First-principles data

HSE06 run on Nb3B4 (space group C2/m), Al substituting for B (3-fold site), 1 in 20 finished: substitution energy = 3.55 eV
PBEsol run on La4Ba (space group I4/mmm, #139) (remark: without LO-TO splitting) finished: highest zone-center phonon frequency = 92 cm-1
PBEsol+DMFT run on InNi6Sb (space group P4/mmm, #123), iron dopant on a nickel site (next to 4 In and 8 Ni), 1 in 24 finished: largest lasting moment of a d shell in the paramagnet = 2.390 μB, largest instantaneous moment of a d shell = 2.620 μB
r2SCAN run on Sn3Y5LaN2 (space group Imm2, #44) finished: mean distance from Y to its nearest neighbour = 2.346 Å
PBEsol run on CdZn3SSe2Te (space group Pm, #6) finished: formation energy = -0.56 eV/atom
SOGGA run on NiZrSi (space group P4/nmm, #129) finished: density of states within about 0.4 eV of the Fermi level = 0.650 states/eV per atom
vdW-DF2 run on Y2CI2, hafnium dopant on an yttrium site in a sheet, 1 in 14 (remark: doubtful: it includes the strain energy of another functional's geometry) finished: substitution energy = 0.80 eV
HSE06 run on Cs2MgCl4 (space group I4/mmm) finished: elastic constant C44 = 5.30 GPa, Poisson's ratio (Hill average) = 0.291, longitudinal speed of sound in a polycrystal = 3.085 km/s, transverse speed of sound in a polycrystal = 1.676 km/s, elastic Debye temperature = 175.3 K
SevenNet-l3i5 (machine-learned potential) run on Al2PdFe(110) slab (space group P4/mmm, #123), 6.2 Å film finished: surface energy = 1.69 J/m2
HSE06 run on monoclinic WP2, nitrogen dopant on a phosphorus site (6-fold site), 1 in 24 finished: substitution energy = 2.12 eV
HSE06 run on CuAg3Co2(11-20) slab (space group P3m1, #156), 6.7 Å film finished: density of states within about 0.2 eV of the Fermi level = 0.209 states/eV per atom, spin polarisation near the Fermi level = -1.90 %, largest spin moment on one atom = 2.187 μB
GAM run on Tl4CsI5(010) slab (space group Immm, #71), 10.6 Å film finished: ionization energy = 5.05 eV
WC run on MnWIr6 (space group P-6m2) (remark: not the ground state; doubtful: it includes the strain energy of another functional's geometry) finished: energy of mixing from WIr3 and MnIr3 in the P63/mmc structure = -0.733 meV/atom
HSE06 run on Ir2LaSrGe4(010) slab (space group Amm2, #38), 6.6 Å film finished: work function = 3.77 eV
LDA (VWN) run on Sb2S2Te (space group R-3m, #166), 2D slab, 3 layers finished: calculated smallest direct gap = 0.963 eV
WC run on Ag3PSe4 (space group Pmn2_1, #31), germanium dopant on a silver site (site 2 of 2), 1 in 12 (remark: doubtful: it includes the strain energy of another functional's geometry) finished: substitution energy = 0.62 eV
TPSS run on Zr5Sb3 (space group P63/mcm), neutral Zr interstitial, 32-atom cell, Zr-rich (remark: doubtful: it includes the strain energy of another functional's geometry) finished: formation energy = 1.15 eV
r2SCAN+rVV10 run on Sn4Ge4SeS3Te4 (space group Cm) finished: mean distance from S to its nearest neighbour = 2.477 Å, mean distance from Se to its nearest neighbour = 2.520 Å
r2SCAN run on ordered CdS0.2Te0.8(100) slab (space group Imm2, #44), 4.5 Å film finished: surface energy = 0.24 J/m2
MVS run on AgRh2Y3 (space group P4/mmm, #123) finished: density of states within about 0.2 eV of the Fermi level = 0.592 states/eV per atom
LDA run on Hf2Be17 (space group R-3m, #166) finished: density of states within about 0.4 eV of the Fermi level = 0.154 states/eV per atom
r2SCAN run on MgHg2ZnS4 (space group R3m), (11-20) surface, 10.1 Å film finished: surface energy = 0.37 J/m2
vdW-DF3-opt1 run on La2ZnSi (space group P21/m), (010) surface, 4.1 Å film finished: calculated band gap = 0.00 eV
HSE06+D3(BJ) run on InBiSb2Te6 (space group Cm, #8), iodine dopant on a tellurium site (site 3 of 6), 1 in 18 finished: calculated widest gap near the Fermi level = 0.270 eV, calculated gap between filled and empty levels = 0.000 eV